DFT results

According to GGA-PBEsol, B-Gd2O3 has a shortest interatomic distance involving Gd of 2.215 Å.